DFT results

Calculations on a surface O atom (bonded to H and Hf, and to Si of the adsorbate; 0.2 Å above the adsorbate-free surface's top heavy atom) beside intact adsorbed SiMe2Cl2 on hydroxylated ($\bar{1}$11) surface of monoclinic HfO$_2$ with 2.3 terminal and 2.3 bridging OH groups per nm² (adsorbed at a surface density of 0.76 × 10¹⁴ per cm²) with r2SCAN+rVV10 (remark: partly dissociated, with a bond stretched by over 18%; at best metastable, as a reacted form is lower) yield an O-H bond distance of 0.98 Å, an O-Hf bond distance of 2.26 Å and an O(surface)-Si(adsorbate) bond distance of 1.71 Å.

Calculations on a surface O atom (bonded to H and 2 La, and to In of the adsorbate; donating an H bond to O; 0.2 Å above the adsorbate-free surface's top heavy atom) beside the adsorbed product of the step O-H* + InMe3 → O-InMe2* + CH4 on hydroxylated hexagonal La$_2$O$_3$(0001) (10.0 OH/nm²) (adsorbed at a surface density of 0.83 × 10¹⁴ per cm²) with r2SCAN+rVV10 (remark: one of several forms of this termination; the surface is metastable, as it has a lower form; the product may have lower forms) yield an O-H bond distance of 0.98 Å, a min. O-La bond distance of 2.56 Å, a largest bonded O–La distance of 2.75 Å, an O(surface)-In(adsorbate) bond distance of 2.16 Å and a hydrogen-bond distance from the donated H to the O acceptor of 1.77 Å.

With r2SCAN+rVV10, we obtain for a surface O atom (bonded to H and Al, and to Hf of the adsorbate; accepting an H bond from O; level with the adsorbate-free surface's top heavy atom) beside intact adsorbed HfCl4 on hydroxylated α-Al2O3(1-102), with 4.1 terminal OH and 4.1 bridging OH per nm² (coverage 0.82 per nm²) (remark: a bond of the surface opens) an O-H bond distance of 0.97 Å, an O-Al bond distance of 1.85 Å, an O(surface)-Hf(adsorbate) bond distance of 2.18 Å and a r(H···A) as hydrogen-bond acceptor from O–H of 2.12 Å.

With r2SCAN+rVV10, we obtain for an O atom (in C3H9O4Si; bonded to H and O; donating an H bond to O) of the adsorbed product of the step O-SiHMe(OEt)* + O3 → O-SiMe(OEt)(OOOH)* (earlier: SiHMe(OEt)2 binds at O-H and loses OEt as EtOH) on α-cristobalite SiO$_2$(101) surface with 4.9 single silanol groups per nm² (adsorbed at a surface density of 0.61 × 10¹⁴ per cm²) (remark: the product may have lower forms) an O-H bond distance of 0.99 Å, an O–O bond length of 1.40 Å, a hydrogen-bond distance from the donated H to the O acceptor of 1.80 Å and a height h above the top non-H atom of the adsorbate-free slab of 1.1 Å.

Calculations on a surface O atom (bonded to H and Zn, and to Al of the adsorbate; donating an H bond to O; 0.6 Å above the adsorbate-free surface's top heavy atom; one of 2 alike) beside reacted AlCl3 (split into AlCl2 (on O and Zn) and Cl (on Zn)) on (0001)-oriented wurtzite-phase ZnO, surface-hydroxylated to 5.6 bridging OH groups/nm² (adsorbed at a surface density of 0.92 × 10¹⁴ per cm²) with r2SCAN+rVV10 (remark: the slab has an unscreened polarization field; other products may be lower) yield an O-H bond distance of 0.99 Å, an O-Zn bond distance of 2.01 Å, an O(surface)-Al(adsorbate) bond distance of 1.75 Å and a hydrogen-bond distance from the donated H to the O acceptor of 1.76 Å.

Calculations on a surface O atom (bonded to H and 3 Y; 0.6 Å below the adsorbate-free surface's top heavy atom) beside reacted hexafluoroacetylacetone (enol) (split into C5HF6O2 (on Y) and H (on O)) on hydroxylated bixbyite Y2O3(111), with 3.1 bridging OH per nm² (coverage 0.52 per nm²) with r2SCAN+rVV10 (remark: other products may be lower) yield an O-H bond distance of 0.96 Å, a min. O-Y bond distance of 2.34 Å and a largest bonded O–Y distance of 2.49 Å.

With r2SCAN+rVV10, we obtain for a surface O atom (bonded to H and Al, and to Si of the adsorbate; donating an H bond to O; level with the adsorbate-free surface's top heavy atom) beside intact adsorbed SiH2Cl2 on AlN(10$\bar{1}$0) slab with each top Al terminated by a single OH and each top N by a single H (adsorbed at a surface density of 1.08 × 10¹⁴ per cm²) (remark: the surface is metastable, as it has a lower form) an O-H bond distance of 1.08 Å, an O-Al bond distance of 1.81 Å, an O(surface)-Si(adsorbate) bond distance of 1.71 Å and a hydrogen-bond distance from the donated H to the O acceptor of 1.38 Å.

Calculations on an O atom (in OH; bonded to H, and to C of the surface) of reacted atomic O (turned into OH (with H from the slab, on C)) on diamond(100)-(2×1), with one H on each dimer atom (adsorbed at a surface density of 0.99 × 10¹⁴ per cm²) with r2SCAN+rVV10 (remark: other products may be lower) yield an O-H bond distance of 0.96 Å, a d(O–C_surf) of 1.42 Å and a height h above the top non-H atom of the adsorbate-free slab of 1.3 Å.

Calculations on an O atom (bonded to H and C, and to Cu of the surface; donating an H bond to O) of intact adsorbed iPrOH on pristine Cu$_2$O(111) (adsorbed at a surface density of 0.81 × 10¹⁴ per cm²) with r2SCAN+rVV10 (remark: another termination may be more stable; the surface is metastable, as it has a lower form; includes a rearrangement of the slab) yield an O-H bond distance of 0.98 Å, an O-C bond distance of 1.46 Å, a d(O–Cu_surf) of 1.91 Å, a hydrogen-bond distance from the donated H to the O acceptor of 1.88 Å and a height h above the top non-H atom of the adsorbate-free slab of 1.2 Å.

With r2SCAN+rVV10, we obtain for an O atom (bonded to H and C, and to Ti of the surface; donating an H bond to Cl) of intact adsorbed MeOH on chlorinated rutile TiO2(110), with 2.6 terminal Cl and 2.6 bridging Cl per nm² (adsorbed at a surface density of 0.87 × 10¹⁴ per cm²) an O-H bond distance of 0.98 Å, an O-C bond distance of 1.44 Å, a d(O–Ti_surf) of 2.07 Å, a hydrogen-bond distance from the donated H to the Cl acceptor of 2.07 Å and a height h above the top non-H atom of the adsorbate-free slab of -0.5 Å.

With r2SCAN+rVV10, we obtain for a surface O atom (bonded to H and Ga, and to Ga of the adsorbate; 0.3 Å below the adsorbate-free surface's top heavy atom; one of 2 alike) beside the adsorbed product of the step O-GaMe2* → O-Ga(CH2)* + CH4 (earlier: GaMe3 binds at O-H and loses Me as CH4) on hydroxylated β-Ga$_2$O$_3$(010) at a terminal OH coverage of 5.8 nm⁻² and a bridging OH coverage of 5.8 nm⁻² (adsorbed at a surface density of 0.73 × 10¹⁴ per cm²) (remark: the product may have lower forms) an O-H bond distance of 0.96 Å, an O-Ga bond distance of 1.97 Å and an O(surface)-Ga(adsorbate) bond distance of 1.96 Å.

Calculations on an O atom (bonded to H and C) of intact adsorbed acetic acid on 4H-SiC slab with a bare (11$\bar{2}$0) face (adsorbed at a surface density of 0.93 × 10¹⁴ per cm²) with r2SCAN+rVV10 (remark: at best metastable, as a reacted form is lower) yield an O-H bond distance of 0.96 Å, an O-C bond distance of 1.45 Å and a height h above the top non-H atom of the adsorbate-free slab of 2.3 Å.

With r2SCAN+rVV10, we obtain for an O atom (in OH; bonded to H, and to 2 Pt of the surface; donating an H bond to O) of reacted H2O2 (split into 2 × OH (on Pt)) on clean Pt(111) (adsorbed at a surface density of 0.94 × 10¹⁴ per cm²) (remark: other products may be lower) an O-H bond distance of 1.03 Å, a d(O–Pt_surf) of 2.07 Å, a hydrogen-bond distance from the donated H to the O acceptor of 1.51 Å and a height h above the top non-H atom of the adsorbate-free slab of 1.6 Å.

Calculations on an O atom (bonded to H and C, and to Ru of the surface; donating an H bond to O) of intact adsorbed 2,2,6,6-tetramethyl-3,5-heptanedione (enol) on clean Ru(0001) (adsorbed at a surface density of 0.63 × 10¹⁴ per cm²) with r2SCAN+rVV10 yield an O-H bond distance of 1.02 Å, an O-C bond distance of 1.43 Å, a d(O–Ru_surf) of 2.31 Å, a hydrogen-bond distance from the donated H to the O acceptor of 1.51 Å and a height h above the top non-H atom of the adsorbate-free slab of 2.2 Å.